First-principles data

Formula	Symmetry	Case	Method	WF [eV]
Ru3CuAl2	P-3m1	(10-10) surface, 14.5 Å film	rev-vdW-DF2	4.87
InSe₄Y₅	I4/m	(110) facet, 12.9 Å thick film	BLYP	2.41
CuHf₆Te₂	-	(10-10) film, with a thickness of about 13 Å, orientation given in the ordered crystal's own axes	rev-vdW-DF2	3.87
AlTa	I4₁/amd	(001) facet, 10.7 Å thick film	optB88-vdW	4.33
Ti₂W	I4/mmm	(110) facet, 13.5 Å thick film	r²SCAN+SOC	4.60
Br₆Li₂MnTl	P1̄	(100) facet, 5.2 Å thick film	DFT-PBEsol	5.41
Al₄Mo₂Sc	I4/mmm	(101) facet, 4.1 Å thick film	DFT-HSE06	4.50
GePt₂Si₂	P2₁/m	(010) facet, 7.2 Å thick film	DFT-PBEsol	4.73